With r2SCAN molecular dynamics, we obtain for one impact of a neutral 50 eV Ar atom on (100) surface of silicon, initially bare with p(2×2) buckled dimers, after addition of 13.5 fluorine atoms per square nanometer (θ = 30°, impact parameters 1.53 Å to F at 1.0 Å above the top and 1.74 Å to F at 0.9 Å above the top, T = 0 K, depth z positive into the slab from the highest host atom, z < 0 above it) (remark: one trajectory, not a mean) an E_kin,proj(t = 0.8 fs) of 50.01 eV, an E_kin,proj(t = 5 fs) of 49.92 eV, an E_kin,proj(t = 9.2 fs) of 49.22 eV, an E_kin,proj(t = 13.5 fs) of 46.62 eV, an E_kin,proj(t = 17.9 fs) of 43.98 eV and an E_kin,proj(t = 22.3 fs) of 43.04 eV.

Calculations on one impact of a neutral 50 eV Ar atom on hydroxylated monoclinic HfO2(-111), with 2.3 terminal OH and 2.3 bridging OH per nm², after 3.1 exchanges per nm² of OH for Cl (incident along the normal, aimed at a point 0.1 Å from the highest Hf atom, on a line that passes 1.87 Å from O at the top and 0.10 Å from Hf 1.0 Å below the top, slab at 0 K, at the moment of the greatest force on the projectile) with r2SCAN molecular dynamics (remark: the pseudopotentials make the closest collision's repulsion too high; the total energy wasn't well conserved; one trajectory, not a mean) yield a projectile kinetic energy E_k of 1.49 eV.